Computed values

Crystal, Symmetry, System, Theory, Remark, Result
monoclinic hafnium oxide, "P2_1/c, No. 14", "substitutional titanium impurity at the hafnium site next to a substitutional silicon impurity at the hafnium site, charge -1, C1 symmetry, local vibrational mode: the highest of 3, mainly a stretch of O-Si", r2SCAN meta-GGA, "its lab check passed, but had no case like this", harmonic vibrational frequency 901 1/cm; harmonic vibrational frequency with silicon-30 substituted for the defect's silicon-28 atom 891 1/cm; harmonic frequency ω with an O atom 1.64 Å away from the defect's Si labeled as ¹⁸O instead of ¹⁶O 887 1/cm
P substituting for Cu at the metastable form of the coincidence interface of Al-terminated θ-CuAl2(001) with N-terminated WC-type TaN(0001), -, "one solute atom per 1.08 nm², matched at 3:15 surface cells, rotated by 15°, TaN strained by 0.1% and -3.7%", r2SCAN meta-GGA, "not checked against measurements; an idealized interface, with no sites tried inside the TaN; the clean interface may be only metastable; a lower structure may exist", impurity segregation energy at the most favourable site with respect to a substitutional lattice site in bulk CuAl2 (negative = exothermic) -1.10 eV
quartz (silica), "P3_221, No. 154", "copper interstitial next to a substitutional tin impurity at the silicon site, charge +2, spin 1/2, about C1 symmetry, nucleus: Cu with 4 O at 1.87 to 2.22 Å, part of the defect and with the most spin", PBEsol on HSE06 geometries, -, N↑ − N↓ in the atom's Voronoi cell 0.610 electrons
antiferrodistortive strontium titanate, -, "substitutional cobalt impurity at the titanium site, charge +1, spin 1, about C1 symmetry, nucleus: O with 1 Co at 1.75 Å, 1 Ti at 2.27 Å and 4 Sr at 2.66 to 2.83 Å, 1.75 Å from the atom with the most spin", HSE06 hybrid DFT, "a lower, rearranged state exists; some of the distortion may be the host's own", isotropic hyperfine interaction with the oxygen-17 nucleus -14.8 MHz; anisotropic part b of the ¹⁷O hyperfine interaction (A∥ = a_iso + 2b) 14.8 MHz; ¹⁷O quadrupolar coupling constant C_Q -5.32 MHz; nuclear quadrupole coupling asymmetry η 0.05; N↑ − N↓ in the atom's Voronoi cell 0.276 electrons; PAW-sphere s spin population of the atom 0.005 electrons
Ge_3≡Ge• + F near the GeO2/Ge(001) interface, -, 1.4 angstroms inside the germanium from interface 2, HSE06 hybrid DFT, "one site in one model; the site was built around H, so may be tight; a lower structure may be missing; not checked against measurements", "binding energy ΔE_b at E_F − E_V(Ge) = 0 (reference: F interstitial 7.5 Å into the Ge, positive for a bound state) 1.68 eV; energy gained on trapping F from an interstitial site 7.5 Å deep in the Ge with E_F at Ge midgap 1.34 eV; energy gained on trapping F from an interstitial site 7.5 Å deep in the Ge with E_F at the bottom of the Ge conduction band 0.68 eV"
the transition state of the gas-phase ligand exchange NbHCl4 + SiH4 → NbH2Cl3 + SiH3Cl, -, singlet path, ωB97X-D3(BJ), -, incipient Si–Cl bond distance 2.30 Å; Mayer's bond order for the nascent silicon-chlorine bond 0.66
BH3 on I-precovered Mo(110) (6.2 I/nm²), -, A = 1.12 nm², rev-vdW-DF2, -, shortest B–Mo bond length between adsorbate and surface 2.28 Å; shortest H–Mo bond length between adsorbate and surface 1.85 Å; d_max(B-H) within the adsorbate 1.30 Å
HfO2/SiO2 on Si0.5Ge0.5(001) strained to Si, -, mean line of the regular O atoms inside the amorphous SiO2 on the channel's upper face in a stack, PBEsol on HSE06 geometries, one small model of the interface; the alloy is an ordered stand-in, 1σ site-to-site variation in initial-state ΔBE(O 1s) 0.16 eV
Mo substituting on the Al site at the (211) twin interface in the θ phase CuAl2, -, solute concentration at the boundary of 1 atom/0.74 nm², RPBE, not checked against measurements, "effect of solute on work of separation, per solute atom, Rice-Wang (positive = cohesion-enhancing, negative = embrittling), ground-state solute site on either fracture surface 0.62 eV"
amorphous GaZnO_x (Ga/Zn = 1/1), -, "Ga atom (with a share of the trapped electrons; neighbours O at 1.87, 1.89 and 1.96 Å; nearest metal Zn at 2.37 Å; 2.72 Å from the defect) at an O vacancy holding one H (charge -1; as H on metal; the missing O was bonded to 1 Ga and 2 Zn; nearest metals Zn at 1.5 Å, Zn at 2.1 Å, Ga at 2.7 Å, Ga at 2.9 Å and Ga at 3.4 Å)", HSE06 on r2SCAN geometries, "such values missed their lab check; a learned potential made the glass; metals trap two of the electrons; the sign means little, as η is near 1", ⁷¹Ga quadrupole coupling constant (C_Q) -25.1 MHz; asymmetry parameter of the nuclear quadrupole interaction 0.98
SiO2 on Si0.75Ge0.25(001) strained to Si, -, "Si dangling bond (backed by two Si and one Ge, a model of the Pb1 centre) near the interface, 1.0 Å into the Si0.75Ge0.25 from interface 1, total charge +1, reaction: Si-F → bare Si + F in a nearby bond", HSE06 hybrid DFT, one path at one site in one model; the bonds that change differ from those named; the products have a lower arrangement; not checked against measurements, product-state energy relative to the isolated neutral passivated site and a hole at the top of the Si0.75Ge0.25 valence band 2.27 eV
O-vacancy defect near the interface of an amorphous ZrO2 film on amorphous SiO2, -, "distance to interface 2 = 4.0 Å, in a-ZrO2, Zr coordination number 3", r2SCAN meta-GGA, one site in one model; the same calculation in HSE06 missed its lab check, (+1/0) charge transition level above the a-ZrO2 VBM 2.78 eV
gas-phase reaction SiCl3F + HCl → SiCl4 + HF, -, -, PBE0-D3(BJ)//ωB97X-D3(BJ), -, enthalpy of reaction at 298 K 45.2 kJ/mol
a-InGaZnO4 functionalized with OH at 6.9 groups/nm², -, "adsorbed product of the step O-Zr(C5H5)(NMe2)2* + H2O → O-Zr(C5H5)(NMe2)(OH)* + HNMe2 (earlier: ZrCp(NMe2)3 binds at O-H and loses NMe2 as HNMe2), areal coverage of 0.86 per square nanometer", r2SCAN on r2SCAN+rVV10 geometries, "one small patch, and a learned potential made the glass; the surface is metastable, as it has a lower form; the product may have lower forms", vacuum-level shift upon adsorption (vs. the adsorbate-free surface) 0.13 eV
polar orthorhombic (Pca21) Hf0.5Zr0.5O2 with Ba on 3.12% of the cation sites and Ta on 6.25% of the cation sites, -, "stress-free, one quasi-random Zr15Hf14Ta2BaO64 cell", HSE06 on r2SCAN+rVV10 geometries, not checked against measurements, calculated band-gap energy (counting any defect levels) 4.97 eV
SiH2F2(ads) on Ti5Si3(0001) with Si/Ti termination, -, -, rev-vdW-DF2, the program warned about an electronic state, shortest F–Ti bond length between adsorbate and surface 2.15 Å; shortest Si–Ti bond length between adsorbate and surface 2.54 Å; shortest H–Ti bond length between adsorbate and surface 1.85 Å; d_max(F-Si) within the adsorbate 1.73 Å; internal Si-H bond length of the adsorbate 1.64 Å